According to TM, an Ag<sub>2</sub>CaS<sub>2</sub>(10-11) slab in P-3m1 (9.5 Å thick film) has an electron affinity of 3.47 eV. According to DFT-HSE06, a TlK<sub>2</sub>Br<sub>3</sub>(001) slab in Immm (20.9 Å thick film) has an electron affinity of 1.21 eV. At the HISS level, an ultrathin sheet of CoMnO<sub>4</sub> in C2/m (2-layer) (remark: doubtful: this k-mesh is coarse for a metal) shows an electron affinity of 6.81 eV. At the DFT-PBEsol level, the (110) surface of GaTaO4 in C2/m (3.6 Å film) shows an electron affinity of 3.72 eV. According to r2SCAN+D3(BJ), the neutral Bi vacancy (VBi) in a sheet of RhBiBr<sub>6</sub> (calculated in a cell of 32 atoms) has an electron affinity of 6.63 eV. At the DFT-r2SCAN level, the (100) surface of PtSnS in Pca21 (12.2 Å film) shows an electron affinity of 4.72 eV. According to DFT (LDA), an ultrathin sheet of WSTe (remark: doubtful) has an electron affinity of 4.82 eV. According to rVV10+SOC, an ultrathin sheet of PuBr3-type neodymium(III) bromide (layer count 1) has an electron affinity of 6.18 eV. According to HISS+SOC, a Ca<sub>2</sub>AsI(11-20) slab in R-3m (4.3 Å thick film) has an electron affinity of 2.30 eV. At the DFT-PBEsol level, the (10-10) surface of ScAl5N6 in P31m (4.8 Å film) shows an electron affinity of 3.51 eV. At the HSE12s level, the (10-10) surface of Rb2LiTiCl6 in P-3m1 (6.0 Å film) shows an electron affinity of 2.36 eV. At the DFT-PBEsol level, a CuLi<sub>3</sub>Cl<sub>4</sub>(11-20) slab in R3m (7.6 Å thick film) shows an electron affinity of 2.49 eV. At the HISS level, a sheet of PtSe2Br2 shows an electron affinity of 5.28 eV. At the DFT (LDA) level, a (010) slab of ZrO<sub>2</sub> (zirconium oxide) in C2/m (10.4 Å thick film) shows an electron affinity of 2.81 eV. In the lab, ZrO2 (phase not stated) shows an electron affinity of 2.4 eV. According to DFT-PBEsol, a BiScO<sub>4</sub>(001) slab in P2/c (5.3 Å thick film) has an electron affinity of 6.30 eV. At the mTASK level, an ultrathin sheet of Mn<sub>2</sub>MgO<sub>8</sub> in P-3m1 (3-layer) shows an electron affinity of 6.51 eV.